Computed values

We ran r²SCAN+rVV10 on trigonal GeSe3S in #144 and found that its atomic volume is 28 Å³ per atom.
We ran r²SCAN+rVV10 on TaNF2 in Pbca and found that its D_calc is 7.97 g/cc, its energy relative to competing phases is 8 meV atom⁻¹ and its cohesive energy Ec is 6.34 eV/atom.
We ran r²SCAN on SrInSbO5 in Fddd (no spin) and found that its D_calc is 6.24 g/cc and its cohesive energy Ec is 4.78 eV/atom.
We ran r²SCAN on monoclinic SrCoMnN2 in #9 and found that its atomic volume is 13 Å³ per atom.
When the hexagonal Ca2MnAl3 (30-34) surface in #194 is calculated with r²SCAN, the surface energy is 1.1 J/m2.
We ran HSE06 on triclinic ZnMo2O7 in #2 and found that its calculated band gap is 3.5 eV.
We ran r²SCAN+U on tetragonal CuBeO2 in #92 and found that its formation energy from the elements is -1.8 eV/atom.
We ran HSE06 on cubic LuInF6 in #225 and found that its calculated band gap is 8.0 eV.